First-principles data

MoOCl2(a) → MoCl2(a) + O(a) on the Mo(111) facet / r2SCAN+rVV10//rev-vdW-DF2 (remark: this method puts whole depositions too far uphill) / ΔrE for separately adsorbed species 0.04 eV
amorphous Si3N4 with 4.3 NH2 and 4.3 NH per nm², reaction [C2H3O2]* + MoO2(acac)2 → acac* + [C2H3O2]MoO2(acac) (MoO2(acac)2 = bis(acetylacetonato)dioxomolybdenum) at a full inhibitor layer of acetic acid (bound by AcOH + NH2* → C2H3O2* + NH3; 4.3 per nm²), less one molecule per cell,, 1.16 nm² cell / HSE06-D3(BJ)//r2SCAN+rVV10 (remark: not checked against measurements; its edge-sharing tetrahedra may be unusually reactive; one patch of a glass that a learned potential made; the slab has a lower form) / overall reaction energy, separated reactants to separated products 0.47 eV
SiH3* -> SiH2* + H* on δ-Ni2Si(100) with Ni termination, in the b < a < c setting / optB88-vdW//rev-vdW-DF2 (remark: not checked against measurements) / ΔrE for separately adsorbed species 0.39 eV
the reaction NH* → H* + N* on Ru(0001) / rev-vdW-DF2 (remark: not checked against measurements) / ΔrE for separately adsorbed species -0.18 eV
Pt(111) whose terrace holds 3.7 O atoms per nm², etch step *PtO + *O → PtO2(g) (the Pt is an adatom, and takes O from the terrace), 1.07 nm² cell / rev-vdW-DF2//r2SCAN+rVV10 (remark: not checked against measurements; its electronic state is in doubt; the path was followed in a higher electronic state) / energy change of the surface reaction up to the adsorbed products, without desorption -0.42 eV / reaction energy of the product desorption step 1.96 eV
amorphous HfO2 film surface with an areal OH density of 6.7/nm², reaction O-H* + HfCl4 → O-HfCl3* + HCl at a full inhibitor layer of 2,2,6,6-tetramethyl-3,5-heptanedione (enol) (bound by Hthd + OH* → C11H19O2* + H2O; 1.7 per nm²), 1.19 nm² cell / HSE06-D3(BJ)//r2SCAN+rVV10 (remark: not checked against measurements; a surface atom is drawn up, over an unknown barrier; one patch of a glass that a learned potential made) / overall reaction energy, separated reactants to separated products 0.63 eV
Si0.5Ge0.5(100)(2×1) with one Cl per dimer atom, etch step (*Si)SiCl3 + Cl(g) → *Si• + SiCl4(g) (Cl• breaking the last Si-Si back bond; once the site has reacted with 2 Cl2), 1.22 nm² cell / RPBE//r2SCAN+rVV10 (remark: not checked against measurements; includes the strain of a crowded layer; one random arrangement of the alloy; other bonds change too; without the halogen atom's spin-orbit coupling) / overall reaction energy, separated reactants to separated products -5.66 eV / ΔE_rxn (separated reactants → adsorbed products, before desorption) -5.48 eV
hydroxylated (101) surface of α-cristobalite SiO2, 4.9 OH nm⁻², all single silanols, reaction O-SiH2(NEt2)* + H → O-SiH2* + HNEt2 (ligand's removal by a hydrogen atom; following O-H* + SiH2(NEt2)2 → O-SiH2(NEt2)* + HNEt2; the grafted Si is bonded to one O of the surface), 1.63 nm² cell / HSE06-D3(BJ)//r2SCAN+rVV10 (remark: not checked against measurements) / reaction energy ΔE, separated reactants → separated products 0.29 eV
reaction AlH2(Cp)* → AlH(Cp)* + H* on Al-terminated θ-CuAl2(001) / RPBE//rev-vdW-DF2 (remark: this method puts whole depositions too far uphill) / ΔrE for separately adsorbed species 0.07 eV
bare Al(111), reaction MoO2Cl2 → MoOCl2* + O* (dissociative adsorption), 1.10 nm² cell / r2SCAN+rVV10 (remark: not checked against measurements) / reaction energy at the most stable site found, from separated reactants to product -3.88 eV
Mo(NH2)Cl* + H* → Mo(NH2)* + HCl* on the Mo/N-terminated β-Mo2N(001) surface / r2SCAN+rVV10//rev-vdW-DF2 (remark: this method puts whole depositions too far uphill; the program warned about an electronic state) / ΔrE for separately adsorbed species 2.72 eV
the reaction SiHCH3* → CH3* + SiH* on Si-terminated tetragonal WSi2(112) / RPBE//rev-vdW-DF2 (remark: not checked against measurements) / ΔrE for separately adsorbed species -0.27 eV
reaction Ru(chd)(CO)2* → Ru(chd)(CO)* + CO* on Al-terminated RuAl(100), chd: 1,3-cyclohexadiene / optB88-vdW//rev-vdW-DF2 (remark: this method puts whole depositions too far uphill) / ΔrE for separately adsorbed species 0.48 eV
the reaction AlH(CH3)2* + TiI4* → AlH(CH3)2I* + TiI3* on Al-terminated Al3Ti(110) / rev-vdW-DF2 (remark: this method puts whole depositions too far uphill; a bond is so stretched that an adsorbate may be little more than its pieces) / ΔrE for separately adsorbed species -0.12 eV
the reaction Ti(NH2)F4* → TiF4* + NH2* on N/Ti-terminated TiN(100) / r2SCAN+rVV10//rev-vdW-DF2 (remark: this method puts whole depositions too far uphill) / ΔrE for separately adsorbed species 0.53 eV
the reaction BH3* → BH2* + H* on W(110) / optB88-vdW//rev-vdW-DF2 (remark: not checked against measurements) / ΔrE for separately adsorbed species -0.18 eV
reaction Rh(EtCp)(chd)* + O* → Rh(chd)* + cyclo[C(CH2CH3)(O)CHCHCHCH]* on Rh(111), chd: 1,3-cyclohexadiene / optB88-vdW//rev-vdW-DF2 (remark: this method puts whole depositions too far uphill) / ΔrE for separately adsorbed species -1.05 eV
the reaction CH3* → CH2* + H* on Ni/Si-terminated NiSi(111) / RPBE//rev-vdW-DF2 (remark: not checked against measurements) / ΔrE for separately adsorbed species 0.32 eV
bare MgO(100), etch step *OH + *OH → *O + H2O(g) (H2O forming from OH and a neighbouring OH; once the site has reacted with 2 HF), 1.41 nm² cell / rev-vdW-DF2//r2SCAN+rVV10 (remark: not checked against measurements; may include halogens' moves to other cations; other bonds change too; the initial surface may have a lower form) / reaction energy (to the separated products, at the best site found) 0.65 eV
the reaction Co(Cp)* → Co(cyclo[CCHCHCHCH])* + H* on Al/Co-terminated CoAl(110) / optB88-vdW//rev-vdW-DF2 (remark: this method puts whole depositions too far uphill) / ΔrE for separately adsorbed species 0.46 eV